formula & symmetry & method & result \\
\hline
RhPt$_{6}$Sb & P4/mmm & r2SCAN & Pt–Pt nearest-neighbor distance 2.77 Å; minimum Rh–Pt interatomic distance 2.77 Å; minimum Pt–Sb interatomic distance 2.82 Å \\
V$_{4}$SiTe$_{4}$ & Pbam & r2SCAN+rVV10 & Si–Si nearest-neighbor distance 2.29 Å; minimum V–Si interatomic distance 2.45 Å; minimum V–Te interatomic distance 2.68 Å \\
Nd$_{3}$Cu$_{4}$Sn$_{4}$ & Immm & r2SCAN & Cu–Cu nearest-neighbor distance 2.55 Å; minimum Cu–Sn interatomic distance 2.65 Å; minimum Nd–Sn interatomic distance 3.10 Å \\
KHg$_{2}$RhF$_{8}$ & P2/m & r2SCAN & minimum Rh–F interatomic distance 1.98 Å; minimum Hg–F interatomic distance 2.28 Å; minimum K–F interatomic distance 2.59 Å \\
Hf$_{2}$MoCo & Fm$\bar{3}$m & r2SCAN & minimum Hf–Co interatomic distance 2.80 Å; minimum Hf–Mo interatomic distance 2.80 Å \\
YAu$_{3}$Si$_{2}$ & C2/m & r2SCAN & Si–Si nearest-neighbor distance 2.32 Å; minimum Au–Si interatomic distance 2.41 Å; minimum Y–Au interatomic distance 3.09 Å \\
K$_{2}$PuZrS$_{4}$ & P2/m & r2SCAN & minimum Zr–S interatomic distance 2.63 Å; minimum Pu–S interatomic distance 2.80 Å; minimum K–S interatomic distance 3.10 Å \\
HfZr$_{9}$Al$_{2}$ & P4/mmm & r2SCAN & Zr–Zr nearest-neighbor distance 3.08 Å; minimum Zr–Al interatomic distance 3.11 Å; minimum Hf–Zr interatomic distance 3.13 Å \\
CsTl(SeH)$_{2}$ & I4/m & r2SCAN+rVV10 & minimum H–Se interatomic distance 1.48 Å; minimum Tl–Se interatomic distance 3.27 Å; minimum Cs–Se interatomic distance 3.61 Å \\
CaZr$_{4}$O$_{9}$ & C2/m & r2SCAN & minimum Zr–O interatomic distance 2.01 Å; minimum Ca–O interatomic distance 2.10 Å \\
lanthanum diselenide & P4bm & r2SCAN+rVV10 & Se–Se nearest-neighbor distance 2.51 Å; minimum La–Se interatomic distance 2.96 Å \\
Zr$_{3}$InC & Cmcm & r2SCAN & minimum Zr–C interatomic distance 2.30 Å; minimum Zr–In interatomic distance 3.03 Å \\
K$_{2}$TlNpTe$_{4}$ & P2/m & r2SCAN+rVV10 & minimum Np–Te interatomic distance 3.11 Å; minimum Tl–Te interatomic distance 3.11 Å; minimum K–Te interatomic distance 3.46 Å \\
SrAgBi$_{2}$ & P4/nmm & r2SCAN+rVV10 & minimum Ag–Bi interatomic distance 2.92 Å; Bi–Bi nearest-neighbor distance 3.31 Å; minimum Sr–Bi interatomic distance 3.41 Å \\
ScPt & Cmcm & r2SCAN & minimum Sc–Pt interatomic distance 2.69 Å \\
KVO2(SO4) & P212121 & r2SCAN & minimum S–O interatomic distance 1.44 Å; minimum V–O interatomic distance 1.59 Å; minimum K–O interatomic distance 2.71 Å \\
YNiPdSn & F$\bar{4}$3m & r2SCAN & minimum Ni–Sn interatomic distance 2.86 Å; minimum Pd–Sn interatomic distance 2.86 Å; minimum Y–Ni interatomic distance 2.86 Å \\
Sr$_{4}$Sn$_{3}$VO$_{12}$ & Fmmm & r2SCAN+U & minimum V–O interatomic distance 1.94 Å; minimum Sn–O interatomic distance 2.00 Å; minimum Sr–O interatomic distance 2.83 Å \\
Y$_{3}$Ag$_{3}$HfSe$_{8}$ & R$\bar{3}$m & r2SCAN+rVV10 & minimum Hf–Se interatomic distance 2.71 Å; minimum Y–Se interatomic distance 2.85 Å; minimum Ag–Se interatomic distance 2.86 Å \\
Zr$_{6}$FeBi$_{2}$ & P$\bar{6}$2m & r2SCAN & minimum Zr–Fe interatomic distance 2.63 Å; minimum Zr–Bi interatomic distance 3.06 Å \\
C$_{3}$H$_{18}$N$_{3}$Na$_{3}$O$_{9}$S$_{3}$ & R$\bar{3}$ & r2SCAN+rVV10 & minimum O–H interatomic distance 0.97 Å; minimum C–N interatomic distance 1.35 Å; minimum C–S interatomic distance 1.72 Å; minimum Na–O interatomic distance 2.33 Å \\
NiCu & Pmmn & r2SCAN & minimum Ni–Cu interatomic distance 2.46 Å \\
Ba$_{3}$Mn$_{2}$HfO$_{9}$ & P6$_{3}$/mmc & r2SCAN+U & minimum Mn–O interatomic distance 1.91 Å; minimum Hf–O interatomic distance 2.08 Å; minimum Ba–O interatomic distance 2.87 Å \\
Sc$_{2}$TiNi$_{4}$Ge$_{4}$ & Immm & r2SCAN & minimum Ni–Ge interatomic distance 2.36 Å; minimum Ti–Ge interatomic distance 2.70 Å; minimum Sc–Ni interatomic distance 2.79 Å \\
SnGe$_{2}$O$_{6}$ & C2/c & r2SCAN & minimum Ge–O interatomic distance 1.72 Å; minimum Sn–O interatomic distance 1.98 Å \\
SrIn$_{2}$SnO$_{6}$ & R3 & r2SCAN & minimum Sn–O interatomic distance 2.09 Å; minimum In–O interatomic distance 2.11 Å; minimum Sr–O interatomic distance 2.39 Å \\
C$_{7}$H$_{4}$N$_{3}$OTl & P$\bar{1}$ & r2SCAN+rVV10 & minimum C–H interatomic distance 1.08 Å; minimum C–N interatomic distance 1.16 Å; minimum O–N interatomic distance 1.31 Å; C–C nearest-neighbor distance 1.38 Å; minimum Tl–O interatomic distance 2.63 Å \\
C$_{12}$H$_{16}$Cd$_{5}$Cl$_{2}$N$_{28}$O$_{2}$ & P$\bar{1}$ & r2SCAN+rVV10 & minimum C–H interatomic distance 1.09 Å; N–N nearest-neighbor distance 1.15 Å; minimum C–N interatomic distance 1.33 Å; minimum C–O interatomic distance 1.43 Å; minimum Cd–N interatomic distance 2.29 Å; minimum Cd–Cl interatomic distance 2.55 Å \\
BaPuCl$_{4}$ & C2/c & r2SCAN+rVV10 & minimum Pu–Cl interatomic distance 2.93 Å; minimum Ba–Cl interatomic distance 3.13 Å \\
FrPrTe$_{2}$ & R$\bar{3}$m & r2SCAN+rVV10 & minimum Pr–Te interatomic distance 3.22 Å; minimum Fr–Te interatomic distance 3.86 Å \\
CrBr$_{2}$Cl & C2/m & r2SCAN+U+rVV10 & minimum Cr–Cl interatomic distance 2.36 Å; minimum Cr–Br interatomic distance 2.50 Å \\
Gd$_{6}$NpO$_{12}$ & R$\bar{3}$ & r2SCAN & minimum Np–O interatomic distance 2.07 Å; minimum Gd–O interatomic distance 2.25 Å \\